{"formula": "Co1 Mo1 O6 Te1", "sg": "#18", "case": "atomically thin sheet, N = 2 layers", "xc": "DFT (r2SCAN)", "remark": "not the ground state", "EA [eV]": 4.91}
{"formula": "Ge1 S1 Se3 Sn1", "sg": "#8", "case": "atomically thin sheet, N = 2 layers", "xc": "rVV10", "remark": "doubtful", "EA [eV]": 5.78}
{"formula": "Gd1 O2 Rb1", "sg": "#166", "case": "(11-20) surface, 3.5 Å thick", "xc": "DFT (r2SCAN)", "EA [eV]": 1.12}
{"formula": "Ag5F4Br", "sg": "I4/m", "case": "(100) surface, 11.7 Å film", "xc": "DFT (PBEsol)", "EA [eV]": 5.37}
{"formula": "Ag1 Cl6 Cs1 Sn1", "sg": "#149", "case": "(11-20) surface, 6.8 Å thick", "xc": "hybrid DFT (HSE06)", "EA [eV]": 4.52}
{"formula": "O2 V1", "sg": "#63", "case": "(110) surface, 14.0 Å thick", "xc": "DFT (r2SCAN)", "EA [eV]": 4.31}
{"formula": "Br2 F1 Y1", "sg": "#71", "case": "atomically thin sheet, N = 2 layers", "xc": "HSE06+D3", "EA [eV]": 3.32}
{"formula": "Pb3 S2 Se1", "sg": "#71", "case": "(100) surface, 8.4 Å thick", "xc": "hybrid DFT (HSE06)", "EA [eV]": 3.10}